Ta₂CN (Cmc2₁) / MS2 / N(E) within ~0.2 eV of EF: 0.504 states/eV per atom
Ti2PtRhCu2Al2 (P-4m2) / DFT-PBEsol (remark: doubtful: the average over energy may be far from the value at the Fermi level itself, and can even change the other way) / N(E) within ~0.2 eV of EF: 0.655 states/eV per atom
Sc₂Se (P-3m1) / revTPSS / N(E) within ~0.2 eV of EF: 1.203 states/eV per atom / ⟨vF⟩: 1.919 10⁵ m/s
HfV₂C₂N (P3m1), on the lattice of HfTi2C2N / TPSS / N(E) within ~0.2 eV of EF: 0.413 states/eV per atom
Y₆AlGaN₂ (Fm-3m), +6.75% shear strain between [110] and [001] / r2SCAN+SOC / N(E) within ~0.2 eV of EF: 0.384 states/eV per atom / E_strain: 20.80 meV per atom / shearing stress: 4.579 GPa
LaFe₂Ge₂ (I4/mmm), -0.8% uniaxial strain along [100] / DFT-PBEsol / N(E) within ~0.2 eV of EF: 0.855 states/eV per atom / E_strain: 0.542 meV per atom / tension-positive uniaxial stress: -1.152 GPa
La₂PtNiB₂N₂ (P-4m2) / HISS+SOC / N(E) within ~0.2 eV of EF: 0.264 states/eV per atom
Ca2Au (Cmce), -0.5% uniaxial strain along [100] / HISS / N(E) within ~0.2 eV of EF: 0.594 states/eV per atom